{"formula": "Nb2WMo8", "sg": "C2/m", "case": "(001) surface, 6.8 Å film", "xc": "rev-vdW-DF2", "electronic DOS in a window of about ±0.2 eV centered on the Fermi energy [states/eV per atom]": 1.113}
{"formula": "Sr2Ir2CuSi3", "sg": "Amm2, No. 38", "case": "(010) facet, 4.2 Å slab", "xc": "GGA-PBEsol", "electronic DOS in a window of about ±0.2 eV centered on the Fermi energy [states/eV per atom]": 0.403}
{"formula": "La2PtGa", "sg": "P21/m, No. 11", "case": "(010) facet, 10.8 Å slab", "xc": "r2SCAN meta-GGA", "electronic DOS in a window of about ±0.2 eV centered on the Fermi energy [states/eV per atom]": 0.855}
{"formula": "Au4Cu5Zn", "case": "slab model of the (100) surface, around 13 Å in thickness, indices relative to the ordered structure's axes, outermost Au exchanged for Ag", "xc": "r2SCAN meta-GGA", "electronic DOS in a window of about ±0.2 eV centered on the Fermi energy [states/eV per atom]": 0.269}
{"formula": "LaCuIn2", "sg": "Cmcm, No. 63", "xc": "HSE06 hybrid DFT", "electronic DOS in a window of about ±0.2 eV centered on the Fermi energy [states/eV per atom]": 0.343}
{"formula": "Zr2Ag3", "sg": "P4/nmm, No. 129", "case": "(100) facet, 5.2 Å slab", "xc": "HSE06 hybrid DFT", "electronic DOS in a window of about ±0.2 eV centered on the Fermi energy [states/eV per atom]": 0.627}
{"formula": "TiTaNi2Si2", "sg": "Amm2, No. 38", "case": "(010) facet, 5.9 Å slab", "xc": "r2SCAN meta-GGA", "electronic DOS in a window of about ±0.2 eV centered on the Fermi energy [states/eV per atom]": 0.795}
{"formula": "Zr3C", "sg": "R-3m", "xc": "GGA-PBEsol", "electronic DOS in a window of about ±0.2 eV centered on the Fermi energy [states/eV per atom]": 1.054, "avg. Fermi velocity v_F [10⁵ m/s]": 2.782, "VRH shear modulus G [GPa]": 39.12, "isotropic Young's modulus in the Voigt–Reuss–Hill (VRH) scheme [GPa]": 105.4, "second-order elastic constant C11 [GPa]": 247.0, "second-order elastic constant C12 [GPa]": 72.73}